Simulation summary

amorphous Ga-Zn oxide (Ga:Zn = 2:1), O atom (of a hydroxyl; neighbours Ga at 1.88 Å (which has 4 O), Ga at 1.88 Å (4 O); H at 1.015 Å; 1.01 Å from the defect) at interstitial H (charge +1; as a hydroxyl; nearest metals Ga at 2.4 Å, Ga at 2.6 Å, Zn at 2.6 Å, Ga at 2.6 Å and Zn at 3.2 Å) by r2SCAN with half a core hole (remark: such values missed their lab check; a learned potential made the glass) -> shift in the O K-edge absorption threshold with respect to the same atom without the defect 1.65 eV, O K-edge absorption centroid shift relative to the same atom without the defect 1.54 eV
amorphous oxide of In and Ga in the atomic ratio 1:1, O atom (neighbours Ga at 1.86 Å (which has 5 O), In at 2.07 Å (4 O), In at 2.16 Å (5 O); 2.78 Å from the defect) at an O vacancy (charge 0; the missing O was bonded to 3 In and 1 Ga; nearest metals Ga at 1.6 Å, In at 2.1 Å, In at 2.3 Å, In at 2.6 Å and In at 3.2 Å) by LAK with a full core hole on r2SCAN geometries (remark: such values missed their lab check; a learned potential made the glass) -> shift in the O K-edge absorption threshold with respect to the same atom without the defect -0.06 eV, O K-edge absorption centroid shift relative to the same atom without the defect -0.12 eV